First-principles data

Calculations on a-Y0.6Dy0.4O1.5 in contact with 4H-SiC with DFT-r2SCAN (remark: a learned potential made the glass) yield a ρ (insulator) of 6.194 g/cm³ and an ion-clamped dielectric constant of the insulator of 3.771. Calculations on a-Lu0.9Ca0.1O1.45 in contact with 4H-SiC with DFT-r2SCAN (remark: a learned potential made the glass) yield a ρ (insulator) of 8.547 g/cm³ and an ion-clamped dielectric constant of the insulator of 3.569. With DFT-r2SCAN, we obtain for amorphous Ga2Si2O7 on GaN (remark: a learned potential made the glass) a ρ (insulator) of 3.171 g/cm³ and an ion-clamped dielectric constant of the insulator of 2.478. With DFT-r2SCAN, we obtain for a-Hf0.7Si0.3O2 in contact with GaN (remark: a learned potential made the glass) a ρ (insulator) of 6.655 g/cm³ and an ion-clamped dielectric constant of the insulator of 3.374. With DFT-r2SCAN, we obtain for amorphous Y0.8Ga0.2O1.5 on GaN (remark: a learned potential made the glass) a ρ (insulator) of 5.003 g/cm³ and an ion-clamped dielectric constant of the insulator of 3.707. With DFT-r2SCAN, we obtain for a-Nd0.6Ta0.4O1.16N0.5 in contact with GaN (remark: a learned potential made the glass) a ρ (insulator) of 7.386 g/cm³ and an ion-clamped dielectric constant of the insulator of 4.773. With DFT-r2SCAN, we obtain for a-Ta0.8Zr0.2O2.4 in contact with SiGe3 (remark: a learned potential made the glass; this method failed its lab check) a ρ (insulator) of 6.543 g/cm³ and an ion-clamped dielectric constant of the insulator of 3.998. Calculations on a-Hf0.9Zr0.1O2 in contact with GaN with DFT-r2SCAN (remark: a learned potential made the glass) yield a ρ (insulator) of 8.398 g/cm³ and an ion-clamped dielectric constant of the insulator of 4.052. With DFT-r2SCAN, we obtain for a-ErPrO3 in contact with AlGaAs2 (remark: a learned potential made the glass; this method failed its lab check) a ρ (insulator) of 7.349 g/cm³ and an ion-clamped dielectric constant of the insulator of 3.963. Calculations on a-Tm0.9La0.1O1.5 in contact with Ga2AsSb with DFT-r2SCAN (remark: a learned potential made the glass; this method failed its lab check) yield a ρ (insulator) of 8.716 g/cm³ and an ion-clamped dielectric constant of the insulator of 3.818. With DFT-r2SCAN, we obtain for a-Zr0.9Al0.1O1.95 in contact with Si (remark: a learned potential made the glass; this method failed its lab check) a ρ (insulator) of 5.057 g/cm³ and an ion-clamped dielectric constant of the insulator of 4.309. Calculations on a-Zn0.7La0.3O0.84N0.21 in contact with 4H-SiC with DFT-r2SCAN (remark: a learned potential made the glass) yield a ρ (insulator) of 5.596 g/cm³ and an ion-clamped dielectric constant of the insulator of 4.440.